Computed values

[SevenNet-l3i5 (machine-learned potential)] Cd5ZnS5Se [P2, No. 3], +1.5% [001] uniaxial strain: elastic strain energy = 0.579 meV per atom, tension-positive uniaxial stress = 0.495 GPa